Bi$_4$Li$_4$Se$_3$S [Cm] was studied in HSE06, where its computed energy gap equals 0.0 eV.
Within HSE06, the Y$_2$NBi(100) surface [P4/nmm] (thickness t = 9.0 Å) is found to have a computed energy gap of 0.7 eV.
the Pt$_2$La$_3$Ge$_4$(010) surface [C2/m] (thickness t = 6.5 Å) was studied in HSE06, where its computed energy gap equals 0.0 eV.
Within HSE12, an isolated sheet of NbInO$_3$ [R-3] (1-layer slab) is found to have a computed energy gap of 3.6 eV.